Computed values

Calculations on a Ga atom (neighbours O at 1.83, 1.87, 1.91 and 1.97 Å; nearest metal Zn at 3.14 Å; 4.42 Å from the defect) at an O vacancy (charge +1; the missing O was bonded to 2 Ga and 1 Zn; nearest metals Ga at 1.7 Å, Ga at 1.7 Å, Zn at 2.0 Å, Zn at 3.1 Å and Zn at 3.5 Å) in a-In–Ga–Zn–O with cation ratio In:Ga:Zn = 1:3:6 with LAK on r²SCAN geometries (remark: a learned potential made the glass; this form is never the stable one in HSE06) yield a spin-up minus spin-down s-electron count in the atomic PAW sphere of 0.008 electrons, an atomic p spin population (PAW sphere) of 0.007 electrons and a d-orbital spin population in the atom's PAW sphere of 0.001 electrons.
Calculations on an O atom (neighbours Zn at 1.90 Å (which has 4 O), Zn at 1.94 Å (4 O), Zn at 1.98 Å (4 O), In at 2.12 Å (4 O); 2.99 Å from the defect) at an O vacancy (charge +1; the missing O was bonded to 3 In; nearest metals In at 1.9 Å, In at 2.0 Å, In at 2.2 Å, Zn at 3.1 Å and In at 3.2 Å) in amorphous InGaZnO4 (a-InGaZnO4) with LAK on r²SCAN geometries (remark: a learned potential made the glass; it may ionize in a larger cell; this form is never the stable one in HSE06) yield a spin-up minus spin-down s-electron count in the atomic PAW sphere of 0.008 electrons and an atomic p spin population (PAW sphere) of 0.069 electrons.
With HSE06 on r²SCAN geometries, we obtain for a Zn atom (neighbours O at 1.87, 1.96, 1.99 and 2.01 Å; nearest metal Zn at 2.90 Å; 2.32 Å from the defect) at an O vacancy (charge +1; the missing O was bonded to 1 In, 1 Ga and 2 Zn; nearest metals In at 1.6 Å, Zn at 2.3 Å, Zn at 2.5 Å, Ga at 2.7 Å and Zn at 3.5 Å) in a-In–Ga–Zn–O with cation ratio In:Ga:Zn = 1:1:2 (remark: a learned potential made the glass; this form is never the stable one in HSE06) a spin-up minus spin-down s-electron count in the atomic PAW sphere of -0.002 electrons, an atomic p spin population (PAW sphere) of -0.001 electrons and a d-orbital spin population in the atom's PAW sphere of 0.005 electrons.
Calculations on a Ga atom (neighbours O at 1.83, 1.84 and 1.93 Å; H at 1.63 Å; nearest metal In at 2.93 Å; 1.63 Å from the defect) at an O vacancy holding one H (charge 0; as H on metal; the missing O was bonded to 1 In and 2 Ga; nearest metals In at 1.9 Å, Ga at 2.0 Å, Ga at 2.3 Å, Ga at 3.2 Å and Ga at 3.6 Å) in amorphous oxide of In and Ga in the atomic ratio 1:5 with LAK on r²SCAN geometries (remark: a learned potential made the glass; this form is never the stable one in HSE06) yield a spin-up minus spin-down s-electron count in the atomic PAW sphere of 0.025 electrons, an atomic p spin population (PAW sphere) of 0.039 electrons and a d-orbital spin population in the atom's PAW sphere of 0.007 electrons.
Calculations on a Ga atom (neighbours O at 1.81, 1.83, 1.86 and 1.88 Å; nearest metal Ga at 3.00 Å; 4.43 Å from the defect) at an O vacancy (charge +1; the missing O was bonded to 3 Ga; nearest metals Ga at 1.9 Å, Ga at 2.3 Å, Zn at 2.8 Å, Ga at 3.0 Å and Zn at 3.4 Å) in amorphous oxide of Ga and Zn in the atomic ratio 1:1 with HSE06 on r²SCAN geometries (remark: a learned potential made the glass; this form is never the stable one in HSE06) yield a spin-up minus spin-down s-electron count in the atomic PAW sphere of 0.005 electrons, an atomic p spin population (PAW sphere) of 0.004 electrons and a d-orbital spin population in the atom's PAW sphere of 0.001 electrons.
Calculations on an O atom (neighbours Zn at 2.03 Å (which has 4 O), Zn at 2.08 Å (4 O), In at 2.25 Å (5 O), In at 2.26 Å (6 O); 2.56 Å from the defect) at interstitial H (charge 0; as H on metal; nearest metals Zn at 1.7 Å, Zn at 2.0 Å, Zn at 2.5 Å, In at 2.6 Å and Zn at 3.0 Å) in a-In–Ga–Zn–O with cation ratio In:Ga:Zn = 5:1:6 with LAK on r²SCAN geometries (remark: a learned potential made the glass; the structure isn't a minimum in HSE06; this form is never the stable one in HSE06) yield a spin-up minus spin-down s-electron count in the atomic PAW sphere of 0.003 electrons and an atomic p spin population (PAW sphere) of 0.069 electrons.
With r2SCAN meta-GGA, we obtain for an O atom (neighbours Ga at 1.82 Å (which has 4 O), Ga at 1.85 Å (3 O), Ga at 2.18 Å (5 O); 2.17 Å from the defect) at an O vacancy holding one H (charge 0; as H on metal; the missing O was bonded to 3 Ga; nearest metals Ga at 2.2 Å, Ga at 2.4 Å, Ga at 2.6 Å, Ga at 3.1 Å and Ga at 3.3 Å) in amorphous Ga2O3 (a-Ga2O3) (remark: a learned potential made the glass; this form is never the stable one in HSE06) a spin-up minus spin-down s-electron count in the atomic PAW sphere of 0.005 electrons and an atomic p spin population (PAW sphere) of 0.051 electrons.
Calculations on an H atom (neighbours Zn at 1.84 Å (which has 4 O), In at 2.31 Å (5 O); nearest O at 2.17 and 2.40 Å) with the most spin in its sphere at interstitial H (charge 0; as H on metal; nearest metals Zn at 1.8 Å, In at 2.3 Å, In at 2.8 Å, Zn at 3.0 Å and Ga at 3.1 Å) in a-In–Ga–Zn–O with cation ratio In:Ga:Zn = 3:1:2 with LAK on r²SCAN geometries (remark: a learned potential made the glass; the structure isn't a minimum in HSE06; this form is never the stable one in HSE06) yield a spin-up minus spin-down s-electron count in the atomic PAW sphere of 0.265 electrons.
With LAK on r²SCAN geometries, we obtain for a Ga atom (neighbours O at 1.87, 1.90, 1.92, 2.01 and 2.02 Å; nearest metal Ga at 2.88 Å; 5.08 Å from the defect) at an O vacancy (charge +1; the missing O was bonded to 1 In, 2 Ga and 1 Zn; nearest metals Ga at 1.8 Å, In at 2.4 Å, Ga at 2.4 Å, Zn at 2.4 Å and Ga at 3.5 Å) in amorphous In-Ga-Zn oxide (In:Ga:Zn = 1:2:1) (remark: a learned potential made the glass; this form is never the stable one in HSE06) a spin-up minus spin-down s-electron count in the atomic PAW sphere of 0.003 electrons, an atomic p spin population (PAW sphere) of 0.002 electrons and a d-orbital spin population in the atom's PAW sphere of 0.001 electrons.
With LAK on r²SCAN geometries, we obtain for an H atom (neighbours Zn at 1.80 Å (which has 3 O); nearest O at 2.08 and 2.75 Å) with the most spin in its sphere at an O vacancy holding two H (charge +1; as two H on metals; the missing O was bonded to 1 In, 1 Ga and 2 Zn; nearest metals Ga at 1.7 Å, Zn at 1.9 Å, Zn at 2.3 Å, In at 2.8 Å and Zn at 3.5 Å) in amorphous In-Ga-Zn oxide (In:Ga:Zn = 1:3:2) (remark: a learned potential made the glass; this form is never the stable one in HSE06) a spin-up minus spin-down s-electron count in the atomic PAW sphere of 0.284 electrons.
With HSE06 on r²SCAN geometries, we obtain for a Zn atom (neighbours O at 1.91, 1.93, 2.05 and 2.08 Å; nearest metal Zn at 2.92 Å; 4.96 Å from the defect) at an O vacancy holding one H (charge 0; as H on metal; the missing O was bonded to 2 Ga and 2 Zn; nearest metals Ga at 1.8 Å, Zn at 2.6 Å, Zn at 2.8 Å, Zn at 3.3 Å and Ga at 3.4 Å) in amorphous Ga-Zn oxide (Ga:Zn = 1:2) (remark: a learned potential made the glass; this form is never the stable one in HSE06) a spin-up minus spin-down s-electron count in the atomic PAW sphere of -0.002 electrons, an atomic p spin population (PAW sphere) of -0.002 electrons and a d-orbital spin population in the atom's PAW sphere of 0.002 electrons.
With HSE06 on r²SCAN geometries, we obtain for an O atom (neighbours In at 2.12 Å (which has 5 O), In at 2.13 Å (5 O), In at 2.17 Å (5 O); 2.41 Å from the defect) at an O vacancy (charge +1; the missing O was bonded to 3 In and 1 Zn; nearest metals Zn at 1.9 Å, In at 2.1 Å, In at 2.2 Å, In at 2.8 Å and Zn at 3.0 Å) in a-In–Ga–Zn–O with cation ratio In:Ga:Zn = 5:1:3 (remark: a learned potential made the glass; it may ionize in a larger cell; this form is never the stable one in HSE06) a spin-up minus spin-down s-electron count in the atomic PAW sphere of 0.008 electrons and an atomic p spin population (PAW sphere) of 0.033 electrons.